Calculated properties

We ran DFT-HSE06 on BaAg4La [F-43m, no. 216] and found that its formation energy is -0.11 eV/atom.

When In3GaAl2Sb6 [P-4m2, no. 115] is calculated with PET-OMAD-S+D3(BJ) (machine-learned potential), the elastic constant C44 is 30.82 GPa, the Poisson's ratio (Hill average) is 0.299, the Vickers hardness (empirical estimate) is 3.536 GPa, the longitudinal speed of sound in a polycrystal is 3.874 km/s, the transverse speed of sound in a polycrystal is 2.075 km/s and the elastic Debye temperature is 220.8 K.

We ran DFT-PBEsol on Ti3V3C2N4 [P3m1, no. 156] and found that its density of states within about 0.4 eV of the Fermi level is 0.468 states/eV per atom, its shear modulus (Hill average) is 206.2 GPa, its Young's modulus (Hill average) is 506.6 GPa, its elastic constant C11 is 584.5 GPa, its elastic constant C12 is 169.9 GPa and its elastic constant C13 is 180.9 GPa.

We ran DFT-PBEsol on Ir2InGa [P4/mmm, no. 123] (remark: without LO-TO splitting) and found that its highest zone-center phonon frequency is 229 cm-1.

We ran DFT-HSE06 on Li2MgCl4 [Cmmm] and found that its volume is 19.7 Å³/atom.

When body-centered tetragonal In is calculated with vdW-DF-C09, the resistivity times mean free path, ρλ (in the basal plane) is 7.489 10⁻¹⁶ Ω m² and the resistivity times mean free path, ρλ (along c) is 7.417 10⁻¹⁶ Ω m².

When Ga2TeSe [R3m, no. 160] is calculated with SevenNet-l3i5+D3(BJ) (machine-learned potential), the elastic constant C44 is 7.26 GPa and the Poisson's ratio (Hill average) is 0.322.

When Na2NiZnO4 [P2/m] (-2.4% uniaxial strain along [100]) is calculated with PET-MAD-S 1.6 (machine-learned potential) (remark: without LO-TO splitting), the highest zone-center phonon frequency is 570 cm-1.

When BaCaBiF [P4/nmm] is calculated with DD-PBE0, the calculated smallest direct gap is 1.897 eV.

We ran r2SCAN+SOC on In2AlGaS4 [Cm, no. 8] (ε_biax = -0.5% in the (010) plane) and found that its energy relative to the unstrained cell is 0.295 meV/atom and its mean in-plane stress, positive in tension is -0.398 GPa.

We ran PET-OMat-S (machine-learned potential) on MgYCu2Si2 [P-3m1] and found that its elastic constant C44 is 51.09 GPa, its Poisson's ratio (Hill average) is 0.244, its longitudinal speed of sound in a polycrystal is 5.808 km/s, its transverse speed of sound in a polycrystal is 3.379 km/s and its elastic Debye temperature is 437.5 K.

We ran DFT-r2SCAN on L12 Mn3Ge [Pm-3m, no. 221] (under uniaxial strain of +2.4% in the [001] direction, other dimensions fixed) and found that its lowest optical phonon at the zone centre (negative if imaginary) is 171.1 cm⁻¹.

When Ag3AsSe4 [P-43m, no. 215] is calculated with PET-OMAD-S (machine-learned potential), the formation energy is 0.01 eV/atom.

We ran DFT-r2SCAN on Pd2CuAl3 [P4/mmm] and found that its volume is 13.8 Å³/atom.

We ran rVV10 on ScSeCl [Pmmn, no. 59] (remark: doubtful) and found that its hole mass (harmonic mean over directions) is 0.543 m_e.

When Sr2Ag3In [Cm] is calculated with DFT-PBEsol (remark: without LO-TO splitting), the highest zone-center phonon frequency is 145 cm-1.

We ran PET-OMat-S (machine-learned potential) on Ir2Si3 [P-3m1, no. 164] and found that its bulk modulus is 185 GPa.

When YZrSnC [P-6m2, no. 187] is calculated with DFT-PBEsol, the volume is 19.4 Å³/atom.

We ran DFT-r2SCAN on NiAg3 [Pmmm] and found that its volume is 15.5 Å³/atom.

We ran PET-MAD-S 1.6 (machine-learned potential) on HgCd2S2Te [P3m1, no. 156] and found that its elastic constant C44 is 12.09 GPa, its Poisson's ratio (Hill average) is 0.365, its longitudinal speed of sound in a polycrystal is 3.397 km/s, its transverse speed of sound in a polycrystal is 1.564 km/s and its elastic Debye temperature is 171.6 K.

When VWAl [I4mm, no. 107] is calculated with DFT (LDA), the volume is 14.3 Å³/atom.

When ZrSnPtSe6 [Cm, no. 8] is calculated with GW (G₀W₀@HSE06), the calculated band gap is 1.56 eV.

When TaNS [C2/m, no. 12] is calculated with r2SCAN+D3(BJ)-ATM, the volume is 19.0 Å³/atom.

When Sc3In2Al [P4/mmm, no. 123] is calculated with AM05, the formation energy is -0.47 eV/atom.